formula & symmetry & system & theory & remark & result \\
\hline
cubic Ga$_{7}$AlAs$_{8}$ & #216 & Pb atom occupying an Al lattice site (Pb$_\text{Al}$), ordered phase of the alloy & DD-RSH-CAM & this method missed its lab check & max. stable charge state q 1 e; q$_{min}$ (lowest stable charge state) 0.00 e \\
O_i in a-In-Ga-Zn-O (In:Ga:Zn = 2:1:2) & - & site that relaxes to a peroxide ion in charge state 0, with one O bonded to Ga at 2.12 Å and In at 2.23 Å and the second O to Ga at 1.94 Å and Zn at 1.97 Å & DD-PBE0 & a learned potential made the glass; not checked against measurements, and a related check on crystals missed; a single hole may be bound too weakly; one site in one model; includes a lasting rearrangement of the glass & charge-state transition level (0/-) under the CBM 0.89 eV; charge-state transition level (-/2-) under the CBM 1.75 eV; charge-state transition level (0/-) referenced to the VBM 2.32 eV; charge-state transition level (-/2-) referenced to the VBM 1.46 eV \\
Al(N(CH3)2)2Cl adsorbed on Al/Cu-terminated θ-CuAl2(101) & - & - & rev-vdW-DF2 & - & d(Al_ads–Cu_surf), shortest 2.39 angstrom; shortest Al(adsorbate)–Al(surface) bond length 2.84 angstrom; d(N_ads–Al_surf), shortest 1.99 angstrom; longest aluminum-nitrogen bond length in the adsorbate 2.00 angstrom; longest carbon-nitrogen bond length in the adsorbate 1.49 angstrom; intramolecular Al–Cl bond length of the adsorbed species 2.15 angstrom \\
nitrogen vacancy (V_N) in the vicinity of the SiO$_{2}$/GaN(1-100) interface & - & 0.5 Å from interface 1 on the GaN side, at a site with 3 Ga and 1 Si nearest neighbours & HSE06 & one site in one model; includes a wider rearrangement of the stack; the carrier is trapped on other atoms nearby; this method missed its lab check & ε(0/-1) − E$_{VBM}$, a-SiO$_{2}$ 3.88 eV; conduction band minimum of amorphous SiO$_{2}$ minus the (0/-1) charge transition level 3.60 eV \\
clean Ir(111) & - & ordered monolayer of the thiol C10H5F17S (R-SH → RS* + ½ H2, R = 1H,1H,2H,2H-perfluorodecyl), packing density 2.24 molecules/nm², 1 per supercell & rev-vdW-DF2 & - & number of gauche dihedrals in the tail chains 0 per cell; average number of bonds to the surface 2 per molecule; average adsorbate–substrate bond length d(S–Ir) 2.34 angstrom \\
initially bare amorphous InGaZnO4, then modified (added HCl: 3.4 per nm²) & - & recoil ejection of Cl from the surface, kick along the outward normal to the Cl atom, which has 1 Cl-In bond to the surface and lies 0.01 Å below the highest atom, 1.16 nm² cell at 0 K & r²SCAN molecular dynamics & not checked against measurements; the fragment may still share charge with the slab where its flight was stopped; a learned potential made the glass & minimum recoil kinetic energy needed to escape the surface 4.70 eV; ratio of the recoil energy threshold to the removal energy with atoms held fixed 1.16 \\
•C≡Si3 center with O added close to the SiO$_{2}$/4H-SiC{0001} interface & - & 1.0 Å deep in 4H-SiC, interface 2, C-face (000-1) 4H-SiC/SiO$_{2}$ & r2SCAN & one site in one model; the site was built around H, so may be tight; a lower structure may be missing; the passivant also bonds to other atoms; not checked against measurements & binding energy of O relative to a free O atom (positive if bound), charge state -1 before and after binding 3.89 eV; O binding energy E$_{b}$ (free-atom reference, positive if bound, E$_{F}$ at the 4H-SiC CBM) 3.89 eV \\
cubic BAs & #216 & [211] tensile deformation with full transverse and shear relaxation & r2SCAN & - & d(B–As) of the most stretched bond at tensile strain ε = 0% 2.072 angstrom; d(B–As) of the most stretched bond at tensile strain ε = 1% 2.086 angstrom; d(B–As) of the most stretched bond at tensile strain ε = 2.5% 2.107 angstrom; d(B–As) of the most stretched bond at tensile strain ε = 5% 2.146 angstrom; d(B–As) of the most stretched bond at tensile strain ε = 7.5% 2.189 angstrom; d(B–As) of the most stretched bond at tensile strain ε = 10% 2.239 angstrom \\
amorphous phase of In-Ga-Zn-O with 1:3:6 cation stoichiometry & - & Zn atom (bonded to 4 O and 1 H; to 4 O without the defect; 1.76 Å from the defect) at interstitial H (charge -1; as H on metal; nearest metals Zn at 1.7 Å, Zn at 1.8 Å, Zn at 1.9 Å, Zn at 2.4 Å and Ga at 3.1 Å) & r2SCAN & such values missed their lab check; a learned potential made the glass; usually not the lowest form at this charge; includes a lasting rearrangement of the glass & ⁶⁷Zn quadrupole coupling C_Q (eQV_zz/h) -9.5 MHz; quadrupolar asymmetry 0.86 \\
shorted parallel-plate capacitor made of (0001)-oriented WZ Al$_{0.67}$Sc$_{0.33}$N and (111)-oriented, titanium-terminated TiN electrodes & - & 8 cation planes thick, ordered alloy with zigzag chains of the rarer cation, rock-salt TiN strained to fit the film, abrupt single-domain model, with 1 N removed and 1 O added for each outermost cation at its top interface, polarized toward the top interface & LDA on r²SCAN+rVV10 geometries & the same calculation in HSE06 missed its lab check; the electrode is strained by up to 5.6%; a band edge is near the Fermi level in r2SCAN+rVV10, so carriers may spill into the film & Φ$_{n}$ (P pointing away from the interface) 0.31 eV; Φ$_{n}$ (P pointing toward the interface) -0.09 eV; hole Schottky barrier height with polarization pointing away from the interface 2.27 eV; hole barrier height for polarization directed toward the interface 2.67 eV \\
gas-phase reaction SiH$_{2}$FN(CH$_{3}$)$_{2}$ + HF → SiHF$_{2}$N(CH$_{3}$)$_{2}$ + H$_{2}$ & - & - & ωB97X-D3(BJ) & - & activation entropy at 298 K and 1 bar relative to the separated reactants on the singlet surface -143.5 J/(mol K); zero-point energy correction to the activation enthalpy from separated reactants (singlet pathway) 1.4 kJ mol⁻¹ \\
rearranged configuration of F- and NH-bearing amorphous Si$_{3}$N$_{4}$ & - & one impact of a neutral 5 eV O atom, θ = 0°, impact point 0.1 Å from the uppermost Si atom, impact parameter 0.69 Å to an F at +0.6 Å and 0.10 Å to an Si at −0.8 Å relative to the top, T$_{s}$ = 0 K & r²SCAN molecular dynamics & not checked against measurements; one trajectory, not a mean; a learned potential made the glass & relaxed depth of the retained O under the host's uppermost atom, negative when above -0.1 angstrom; number of the slab's bonds left broken between the atoms that remain, after relaxing 1; post-relaxation number of new bonds between the remaining slab atoms 0.00 \\
a free-standing (001) film of 6 cation layers cut from tetragonal (P42/nmc) Hf0.5Zr0.5O2 & - & indexed on a 3.6 × 3.6 × 5.2 Å cell, Hf and Zr in alternate planes, with 2 × (O added as a peroxide) on each face per 26 Å² cell & LDA on r²SCAN+rVV10 geometries & not checked against measurements; it may have no barrier to the lower form; only metastable & surface energy (mean of both faces, relative to the crystal and free O2 at 0 K) 1.6 J/m^2; relative energy (references: bulk monoclinic P21/c and free O$_{2}$, 0 K) 510.6 meV per cation; magnitude of the vacuum potential step across the slab 0.00 eV \\
bare rutile SnO2(110) & - & etch step *SnF2 + HF(g) → *SnF2-F + H (on 1 O) (HF splitting its H-F bond; once the site has reacted with 2 HF), 1.29 nm² cell & r²SCAN+rVV10 & sensitive to the slab's thickness & calculated band gap of the thin slab before the reaction step, including surface states 1.43 eV; calculated electronic gap of the thin product slab (surface states included, no gas-phase products present) 1.22 eV \\
C$_{2}$H$_{5}$-precovered Ru(10-15) (5.9 C$_{2}$H$_{5}$ per nm²) with adsorbed O$_{3}$ & - & 1.35 nm² surface supercell & rev-vdW-DF2 & this method missed its lab check on clean surfaces; includes a transfer of charge that depends on the cell, and is probably overstated; an adsorbed state may be short-lived; only a state on top of the layer, and a chemisorbed one may have been missed; it may split as it lands; the layer has a lower arrangement that the search missed; the search may have missed a lower arrangement of the layer & energy of adsorption (negative = exothermic) -0.85 eV \\
hydroxylated (0001) surface of α-Al$_{2}$O$_{3}$ with a bridging OH density of 15.3 nm⁻² & - & O atom (in C3H7AlO; bonded to C and Al) of the adsorbed product of the step O-H* + O-AlMe(OiPr)* → (O)2Al(OiPr)* + CH4 (earlier: AlMe2(OiPr) monomer binds at O-H and loses Me as CH4), at a coverage of 0.73/nm² & PBEsol ΔSCF on r²SCAN+rVV10 geometries & its lab check passed, but had no case like this; the product may have lower forms & ΔE$_{B}$(O 1s) relative to the substrate line 0.56 eV \\
interstitial N near the interface of amorphous Al2O3 on amorphous InGa3Zn2O8 & - & 0.7 Å into the amorphous InGa3Zn2O8 from interface 2, bonded to 1 In + 2 O at charge +3, bonded to 1 Ga + 1 O + 2 Zn at charge -1 & HSE06 & one site in one model; shallow levels aren't counted; includes a wider rearrangement of the stack; a more oxidized form may be more stable & q(E$_{F}$ = E$_{VBM}$), a-InGa$_{3}$Zn$_{2}$O$_{8}$ 3 e; equilibrium charge state at E$_{F}$ = E$_{C}$ in a-InGa$_{3}$Zn$_{2}$O$_{8}$ 0.00 e \\
bare p(2x2) Ge(100) slab with buckled Ge–Ge dimers & - & band of the Ge-O stretch of O bonded to Ge and Mo (one mode per cell) at the reacting site after the step MoO2Cl* → MoO2* + Cl* (earlier: MoO2Cl2 dissociates at its bond to Cl), 1.3 nm² supercell & PBEsol & not checked against measurements; the product may have lower forms; rough, from few k-points & sum of the two in-plane components of the infrared intensity per cell 500 km/mol \\
bare Co(0001) & - & surface Co atom (bonded to 9 Co, and to C and O of the adsorbate; 0.1 Å above the adsorbate-free surface's top heavy atom) beside the adsorbed product of the step OMe* → H2C=O* + H* (earlier: OMe is adsorbed alone), coverage 1.19 per nm² & r²SCAN on r²SCAN+rVV10 geometries & the product may have lower forms & net Bader charge of the cobalt atom in the ground state 0.12 e; atoms-in-molecules (AIM) charge on Co with the core vacancy present and its charge counted 0.00 e; m$_{spin}$ at the Co site (ground state) 1.52 μ_B; site-resolved Co spin moment after core-hole creation 0.30 μ_B \\
Si-I & - & O interstitial neighboring substitutional Pt (O$_\text{i}$–Pt$_\text{Si}$), most stable configuration of each charge state & r2SCAN & - & relaxation volume ΔV$_{rel}$ of the +1 charge state, Fermi energy at the valence band edge 10.9 Å³; V$_{rel}$ (q = +1, E$_{F}$ = CBM) 8.1 Å³; (dE_f/dε_∥)_min over orientations, (001) biaxial strain, tension positive, q = +1, E$_{F}$ = E$_{VBM}$ -114 meV/%; maximum dE_f/dε over defect orientations for biaxial tensile strain in the (001) plane, q = +1, E$_{F}$ at the VBM -21 meV/%; strain derivative of the defect formation energy for uniaxial stress along [110] (tensile strain positive), charge state +1, E$_{F}$ at the VBM, minimum over defect orientations -117 meV/%; max ∂E$_{form}$/∂ε for [110] uniaxial stress, tension positive, maximum taken over orientations, charge state q = +1, ε$_{F}$ = VBM 44 meV/% \\
aqueous species Sb(C$_{2}$H$_{3}$O$_{2}$)(OH)$_{5}$⁻ & - & octahedral, singlet, ligand bound by 1 carboxyl O; ligand, in any protonation state: acetate & B3LYP-D4/C-PCM with no outer waters & - & oxygen–hydrogen bond length for the most positive hydrogen 0.971 angstrom; ZPE correction 308.0 kJ mol⁻¹; coordination number of the Sb center 6 \\
Si$_{36}$O$_{75}$H$_{6}$ model of amorphous SiO$_{2}$ with a 1:6 OH-to-Si ratio & - & reaction Si-O + HBr → Si-Br + H-O of one molecule with one Si-O bond, for one 1.64 Å Si–O bond chosen for its low-energy transition state, attacked Si coordinated by 4 O, leaving O by 2 Si, Si–O–Si angle 125° & r²SCAN on r²SCAN+rVV10 geometries & not checked against measurements; the glass is a bond-switching model & energy of the pre-reaction complex relative to the gas-phase molecule and the bare glass -0.18 eV \\
V_N near the Al$_{0.25}$Ga$_{0.75}$N/GaN(0001) interface, with the Al$_{0.25}$Ga$_{0.75}$N pseudomorphic & - & 1.6 Å into the Al0.25Ga0.75N from interface 2, the N face, (000-1), of GaN against Al0.25Ga0.75N & r2SCAN & one site in one model; shallow levels aren't counted & stable charge from the valence band maximum to the conduction band minimum of GaN 1 e \\
oxidative addition (OA) saddle point of the gas-phase reaction Mo(CH$_{2}$CHCHCH$_{2}$)$_{2}$ + CH$_{3}$CH$_{2}$I → Mo(CH$_{2}$CHCHCH$_{2}$)$_{2}$(C$_{2}$H$_{5}$)I & - & via the spin-triplet route & ωB97X-D3(BJ) & - & r_C–I (breaking bond) 2.32 angstrom; Mayer bond order of the scissile carbon–iodine bond 0.74; incipient Mo–C bond distance 2.80 angstrom; Mayer bond index for the forming Mo-C bond 0.25; incipient Mo–I bond distance 2.78 angstrom; Mayer bond index for the forming Mo-I bond 0.61 \\